DFT results

compound & space group & functional & field gradient Vzz (S) [×10²¹ V/m²] & field gradient's asymmetry (S) & quadrupole coupling size (S) [MHz] & highest NQR line (S) [MHz] \\
\hline
La2SeS & R-3m & r2SCAN+rVV10 & 0.12 & 0.00 & 0.200 & 0.100 \\